r²SCAN+SOC gives Tl_Al (next to 5 Al) in BaRhAl₆ (P4/mmm) (1 out of 24) a density of electronic states g(E) within roughly 0.4 eV on either side of the Fermi level of 0.359 states/eV per atom.

PBEsol+DMFT gives a RbCuCl₃(100) slab (I4/mcm) (3.5 Å thick film) a calculated electronic band gap of 0.00 eV.

MACE-MPA-0 (machine-learned potential) gives V_Sn (q = 0) in SrRh₆Sn₃As (P6̄m2) (vs. pure elements, 33 atoms/cell) a ΔEf of 2.91 eV.

hybrid DFT (HSE06) gives Hᵢ (q = 0) in Y₂SnC (R3̄m) (vs. pure elements, 28 atoms/cell) (remark: doubtful: it includes the strain energy of another functional's geometry) a ΔEf of -0.24 eV.

hybrid DFT (HSE06) predicts that Te_Sb in Ca₃NSb (P6₃/mmc) (1 out of 6) has a calculated max. energy gap near EF of 1.278 eV and a calculated gap between the highest occupied and lowest unoccupied levels of 0.000 eV.

DFT (r2SCAN) predicts that Sn_V in V₂MoIr (Fm3̄m) (1 out of 16) has a density of electronic states g(E) within roughly 0.4 eV on either side of the Fermi level of 0.976 states/eV per atom.

GAM gives Sb_Te (next to 4 Cd) in MgCd₅S₄Te₂ (P3m1) (1 out of 8) (remark: doubtful: the moment doesn't fit the electron count, so bands are partly filled on this k-mesh) a calculated gap between the highest occupied and lowest unoccupied levels of 0.000 eV.

MACE-MPA-0 (machine-learned potential) predicts that Bi_Si in La₂SiO₅ (P2₁/c) (1 out of 4) has a substitutional energy of 7.10 eV.

DFT (PBEsol) predicts that BaMg₆AgAu₃ (Amm2) has a calculated electronic band gap of 0.00 eV.

MS-B86bl gives Ru substituting for Cr in Cr3Ir (Pm-3n) (1 in 24) a density of electronic states g(E) within roughly 0.4 eV on either side of the Fermi level of 1.245 states/eV per atom.

DFT (PBEsol) predicts that the (100) surface of Rb2PtAs2 (Cmcm) (6.6 Å film) has an IP of 1.43 eV.

hybrid DFT (HSE06) gives V_Sn (q = 0) (next to 5 S and 1 Te) in a sheet of ordered SnS₁.₅Te₀.₅ (vs. pure elements, 36 atoms/cell) (remark: doubtful: it includes the strain energy of another functional's geometry) a ΔEf of 2.27 eV.

r²SCAN+SOC gives the (100) surface of Ta2Mo (C2/m) (4.0 Å film) a calculated electronic band gap of 0.00 eV.

DFT-LDA gives PtAu₁₅ (P6̄m2) a density of electronic states g(E) within roughly 0.4 eV on either side of the Fermi level of 0.297 states/eV per atom.

DFT (r2SCAN) gives a ZrCoC(101̄0) slab (P6̄2m) (5.1 Å thick film) a calculated electronic band gap of 0.00 eV.

HISS+SOC gives a BaRh₂Zn(112̄0) slab (R3m) (6.6 Å thick film) (remark: doubtful: it includes the strain energy of another functional's geometry) a surface energy of 1.12 J m⁻².